Calculated properties

When ordered W0.5Mo0.5SeTe (P3m1) (-2% biaxial strain in the (0001) plane) is calculated with MS2, the calculated bandgap energy is 0.7 eV.